DFT results

DFT (r2SCAN) predicts that monoclinic MgV$_{2}$O$_{6}$ (P2$_{1}$) has an average electron effective mass of 1.90 mₑ.
DFT (r2SCAN) predicts that NdTbCu2O2Te2 (P4mm) has an average electron effective mass of 1.20 mₑ.
r2SCAN+rVV10 gives tetragonal Ag$_{2}$MgBr$_{4}$ (I$\bar{4}$2m) an average electron effective mass of 0.32 mₑ.
DFT (r2SCAN) gives orthorhombic Li$_{4}$ICl$_{3}$ (Pmn2$_{1}$) an average electron effective mass of 0.48 mₑ.
DFT (r2SCAN) gives tetragonal NdCuOSe (P4/nmm) an average electron effective mass of 0.31 mₑ.
DFT (r2SCAN) gives tetragonal BaGdCuO$_{2}$(BO$_{3}$) (P4bm) an average electron effective mass of 1.00 mₑ.
DFT (r2SCAN) gives orthorhombic LiLa$_{4}$AlO$_{8}$ (Cmmm) an average electron effective mass of 0.57 mₑ.
r2SCAN+rVV10 predicts that In2ZrI6 (R-3) has an average electron effective mass of 2.80 mₑ.